Formula, Space group, Functional, Remark, Bulk modulus B0 [GPa]
In₂SnSe₃, No. 11, DFT-PBEsol, -, 23
Cd₂ZnHg₅S₂Te₆, No. 8, Stillinger-Weber (force field), -, 48
RbScTe₂, No. 166, DFT-PBEsol, -, 33
BaPdSiGe₂, No. 107, MACE-MPA-0 (machine-learned potential), -, 65
SnGe3SSe3, Pm, SevenNet-l3i5 (machine-learned potential), doubtful: the cell is unstable against strain in DFT, 32
YNbN₂O, No. 26, DFT-r2SCAN, -, 178
VWIrRh5, Amm2, DFT-HSE06, -, 325
Pd₂NiF₈, No. 12, DFT-PBEsol, not the ground state, 68